Calculated properties

zincite (zinc monoxide), vacant Zn site complexed with Cu on the Zn site, charge -2, spin 1/2, about Cs symmetry, nucleus: Zn with 4 O at 1.88 to 2.01 Å, 3.16 Å from the atom with the most spin, mean of 2 alike / HSE06 / ⁶⁷Zn electric quadrupole coupling e²qQ/h: -16.6 MHz / electric field gradient asymmetry parameter: 0.29 / net spin within the atom's Voronoi cell: 0.002 electrons / s-projected spin magnetization within the atom's PAW sphere: -0.001 electrons / net p-electron spin within the atom's projector augmented-wave sphere: -0.001 electrons / atomic d spin population ρd (PAW sphere): 0.002 electrons